Simulation summary

Within r2SCAN+rVV10, a Cl atom (bonded to 3 Mo of the surface; one of 3 alike) of reacted InCl3 (split into In (on Mo) and 3 × Cl (on Mo)) on clean Mo(110) (surface coverage 0.89 nm⁻²) (remark: other products may be lower) is found to have a d_min(Cl_ads–Mo_surf) of 2.50 Å, a longest adsorbate–surface Cl–Mo bond of 2.62 Å and a height above the topmost non-hydrogen atom of the adsorbate-free surface of 1.9 Å.